DFT results

the CdSeO4(100) surface (Pmn2_1, orthorhombic) (13.1 Å thick film) was studied in HSE06@PBE, where its calculated band gap equals 3.98 eV.
CsBrF6 (R-3, rhombohedral) was studied in HSE06 hybrid DFT, where its calculated band gap equals 5.42 eV.
the Cs2TeCl4I2(101) surface (I4/mmm, tetragonal) (6.3 Å thick film) was studied in HISS+SOC, where its calculated band gap equals 2.93 eV.
the intermetallic YNiIn2(001) surface (Cmcm, orthorhombic) (14.5 Å thick film) was studied in HSE06 hybrid DFT, where its calculated band gap equals 0.00 eV.
Within HSE06 hybrid DFT, the (010) facet of nickel silicide Ni5Si2 (Cccm, orthorhombic) (11.0 Å thick film) is found to have a calculated band gap of 0.00 eV.
The (11-20) facet of magnesium lanthanum arsenide Mg2LaAs2 (P-3m1, trigonal) (10.9 Å thick film) was studied in DFT (PBEsol), where its calculated band gap equals 0.00 eV.
the ordered Sb2Se0.5Te2.5(100) surface (Imm2, orthorhombic) (6.5 Å thick film) was studied in HSE06 hybrid DFT, where its calculated band gap equals 0.00 eV.
Within HSE06 hybrid DFT, ordered In0.6Al0.4P0.4As0.6 (Cm, monoclinic) is found to have a calculated band gap of 1.43 eV.
A 2D sheet of ordered PdSe0.5S1.5 (Pc, monoclinic) (3 layers thick) was studied in r2SCAN+rVV10, where its calculated band gap equals 0.30 eV.
The (11-20) surface of V2CS (R-3m) (9.1 Å film) was studied in DFT-LDA, where its calculated band gap equals 0.00 eV.
The (110) facet of manganese gallium oxide MnGa2O4 (C2/m, monoclinic) (5.7 Å thick film) was studied in r2SCAN+rVV10 (remark: not the ground state), where its calculated band gap equals 0.79 eV.
the intermetallic Pt2Au3Ag2(100) surface (C2/m, monoclinic) (9.5 Å thick film) was studied in HSE03, where its calculated band gap equals 0.00 eV.
The (001) surface of YCuS2 (P212121) (6.2 Å film) was studied in r2SCAN meta-GGA, where its calculated band gap equals 1.73 eV.
the ordered Mg1.5Zn0.5Au(110) surface (P4/mmm, tetragonal) (11.7 Å thick film) was studied in HSE06 hybrid DFT, where its calculated band gap equals 0.00 eV.
RuPt (R-3m) was studied in TM, where its calculated band gap equals 0.00 eV.
ordered Cs1.5K0.25Na0.25S (I-42m, tetragonal) was studied in HSE06 hybrid DFT, where its calculated band gap equals 2.69 eV.
The (110) surface of CaMgAu2 (P4/mmm) (9.7 Å film) was studied in HSE06 hybrid DFT, where its calculated band gap equals 0.00 eV.
A sheet of MgSn4ZnO6 (Cm) (1 layer) was studied in HISS, where its calculated band gap equals 3.55 eV.
The (110) surface of Ba5Mg (P4/mmm) (9.2 Å film) was studied in r2SCAN meta-GGA, where its calculated band gap equals 0.00 eV.
the Fe2YGeP(100) surface (I4mm, tetragonal) (7.7 Å thick film) was studied in HSE06 hybrid DFT, where its calculated band gap equals 0.00 eV.
Within HSE06 hybrid DFT, a (100) slab of intermetallic Pd2Au6Al (slab thickness of about 14 Å, indexed in the ordered cell, Au atoms nearest the surface replaced with Cu) is found to have a calculated band gap of 0.00 eV.
Within DFT (PBEsol), intermetallic VPd2 (Immm, orthorhombic) is found to have a calculated band gap of 0.00 eV.
CsTl4I5 (Immm) was studied in DFT (PBEsol), where its calculated band gap equals 2.24 eV.
A (311) slab of intermetallic YbAl3 (thickness of about 8 Å, with substitution of the outermost Al by In) was studied in DFT (PBEsol), where its calculated band gap equals 0.00 eV.